Simulation summary

Calculations on the Gd3Si5–Si(001) interface, with Mg segregation with r2SCAN meta-GGA yield a γ_int of 1.06 J/m^2.
With r2SCAN with HSE06 band edges, we obtain for the Ta/a-HfSiO4 interface (remark: a learned potential made the glass; doubtful) a hole barrier height of 4.681 eV.